{"formula": "orthorhombic Y2TaN3O", "sg": "Immm, #71", "case": "on the lattice of La2TaN3O", "xc": "GGA-PBEsol", "mh* (harmonic average over directions) [m0]": 0.286}
{"formula": "HgGa2O2Se2", "sg": "P1", "xc": "r²SCAN", "remark": "doubtful", "mh* (harmonic average over directions) [m0]": 1.189}
{"formula": "rhombohedral phosphorus", "sg": "R-3m, #166", "case": "at 6 GPa", "xc": "r²SCAN+D3(BJ)", "mh* (harmonic average over directions) [m0]": 0.622, "measured": "P (black phosphorus, Cmce) at ambient pressure: hole mass 0.166 m_e (single crystal, cyclotron mass, field perpendicular to bc plane, 10.4 meV, cyclotron resonance)"}
{"formula": "cubic LiHfRhSn", "sg": "F-43m, #216", "xc": "r²SCAN", "mh* (harmonic average over directions) [m0]": 0.557, "modulus of rigidity (Hill average) [GPa]": 73.11, "modulus of elasticity (Hill average) [GPa]": 186.9, "second-order elastic constant C11 [GPa]": 202.7, "second-order elastic constant C12 [GPa]": 109.2}
{"formula": "orthorhombic CClN", "sg": "Pmmn, #59", "xc": "HLE17", "remark": "doubtful", "mh* (harmonic average over directions) [m0]": 4.775}
{"formula": "wolframite-type gallium tantalate", "case": "+1% biaxial strain in the (001) plane", "xc": "SG4", "remark": "doubtful", "mh* (harmonic average over directions) [m0]": 2.190}
{"formula": "tetragonal Li2BeSnSe4", "sg": "I-4, #82", "case": "at 1 GPa", "xc": "SG4", "mh* (harmonic average over directions) [m0]": 0.513}
{"formula": "monoclinic Sr6TeS4Se", "sg": "C2/m, #12", "case": "at 2 GPa", "xc": "GGA-PBEsol", "mh* (harmonic average over directions) [m0]": 0.468}
{"formula": "rhombohedral ordered Sn0.5Si1.5O3", "sg": "R3, #146", "case": "on the lattice of SnGe3O6", "xc": "r²SCAN+rVV10", "remark": "doubtful: two programs disagree under rev-vdW-DF2", "mh* (harmonic average over directions) [m0]": 0.618}
{"formula": "monoclinic C10F8N2", "sg": "P2_1/c, #14", "xc": "r²SCAN+D3(BJ)", "remark": "doubtful", "mh* (harmonic average over directions) [m0]": 2.738}
{"formula": "trigonal MgCdZn4O6", "sg": "P3, #143", "xc": "r²SCAN", "mh* (harmonic average over directions) [m0]": 0.656}
{"formula": "triclinic SrCaTi4O10", "sg": "P1, #1", "case": "-3% biaxial strain in the (100) plane, other dimensions held", "xc": "WC", "remark": "doubtful", "mh* (harmonic average over directions) [m0]": 3.008}
{"formula": "monoclinic Mg2Al2ZnS6", "sg": "C2/m, #12", "xc": "GGA-PBEsol", "mh* (harmonic average over directions) [m0]": 0.711}
{"formula": "monoclinic lithium orthovanadate", "sg": "P2/c, #13", "case": "on the lattice of Li3NbO4", "xc": "GGA-PBEsol", "mh* (harmonic average over directions) [m0]": 1.555}
{"formula": "cubic NaBa2O6Br", "sg": "Fm-3m, #225", "xc": "GGA-PBEsol", "remark": "doubtful", "mh* (harmonic average over directions) [m0]": 1.805}
{"formula": "trigonal Ag3AlGa2S6", "sg": "P31c, #159", "case": "+2.4% uniaxial strain along [11-20], other dimensions held", "xc": "GGA-PBEsol", "remark": "doubtful", "mh* (harmonic average over directions) [m0]": 0.618}
{"formula": "trigonal SiP2O6F2", "sg": "P-3, #147", "case": "+0.75% biaxial strain in the (0001) plane", "xc": "HLE16", "remark": "doubtful", "mh* (harmonic average over directions) [m0]": 3.296}
{"formula": "monoclinic Pb3Zn2CdS3Se3", "sg": "Cm, #8", "xc": "mBJ", "mh* (harmonic average over directions) [m0]": 0.929}
{"formula": "Cd3ZnSeTe3", "sg": "P3m1", "xc": "DFT-LDA", "remark": "doubtful: the gap is so narrow that the bands may be inverted", "mh* (harmonic average over directions) [m0]": 0.125}
{"formula": "orthorhombic V2MoO8", "sg": "Cmm2, #35", "case": "-0.75% uniaxial strain along [100]", "xc": "TASK", "mh* (harmonic average over directions) [m0]": 2.009}
{"formula": "C4H4N8", "sg": "P21/c", "case": "at 1.5 GPa", "xc": "rVV10", "remark": "doubtful", "mh* (harmonic average over directions) [m0]": 2.554}
{"formula": "monoclinic ordered NbBr3.5Cl0.5", "sg": "Cm, #8", "xc": "rVV10", "remark": "doubtful", "mh* (harmonic average over directions) [m0]": 4.838}
{"formula": "MgGeO3", "sg": "P21/m", "xc": "r²SCAN", "mh* (harmonic average over directions) [m0]": 3.126}
{"formula": "Cs4Pd2Te3Se", "sg": "C2/m", "case": "Cm order with 0% unlike pairs", "xc": "GGA-PBEsol", "mh* (harmonic average over directions) [m0]": 1.693, "modulus of rigidity (Hill average) [GPa]": 5.18, "modulus of elasticity (Hill average) [GPa]": 14.49, "maximum phonon frequency at Γ (simulation cell) [cm-1]": 210.7, "energy relative to the ordered Pm structure [meV atom⁻¹]": 2.322, "isotropic Poisson ratio (VRH)": 0.400}
{"formula": "Hf2SnGeO8", "sg": "Pmmn", "xc": "r²SCAN", "mh* (harmonic average over directions) [m0]": 1.700, "energy relative to the ordered Immm structure [meV atom⁻¹]": 24.82}
{"formula": "hexagonal Mg2ZnBN3", "sg": "P6_3/mmc, #194", "case": "-2.25% biaxial strain in the (0001) plane", "xc": "DFT-LDA", "mh* (harmonic average over directions) [m0]": 0.473}
{"formula": "cubic C4H12Br4FeP", "sg": "F-43m, #216", "case": "at 2 GPa", "xc": "rVV10", "mh* (harmonic average over directions) [m0]": 0.854, "largest atomic spin magnetic moment [μ_B]": 3.640}
{"formula": "tetragonal CHN", "sg": "I4mm", "case": "at 3 GPa", "xc": "rev-vdW-DF2", "remark": "doubtful", "mh* (harmonic average over directions) [m0]": 2.034}
{"formula": "C6H6Ga2F2O4", "sg": "P-1", "xc": "rVV10", "remark": "doubtful", "mh* (harmonic average over directions) [m0]": 1.953}
{"formula": "B-tantalum pentoxide", "xc": "GGA-PBEsol", "mh* (harmonic average over directions) [m0]": 3.868}
{"formula": "rhombohedral TlGaF6", "sg": "R-3, #148", "xc": "r²SCAN", "remark": "doubtful", "mh* (harmonic average over directions) [m0]": 2.789}
{"formula": "rhombohedral MgLa2SiSe6", "sg": "R-3, #148", "xc": "r²SCAN", "mh* (harmonic average over directions) [m0]": 0.456}